Simulation summary

compound  symmetry  case  theory  remark  calculated band-gap energy [eV]
BaCaCdS3  Cmcm, No. 63  -  hybrid DFT (HSE06)  -  3.28
monoclinic dicopper tin trisulfide  -  uniaxial strain ε = -0.5% along [001]  HISS  -  1.41
Be5Pt  F-43m, No. 216  sheared by +1.12% between the [001] and [110] axes  DFT (r2SCAN)  doubtful: the gap is so narrow that the bands may be crossed or inverted  0.07
Ti2AuC  P63/mmc  -  DFT (PBEsol)  -  0.00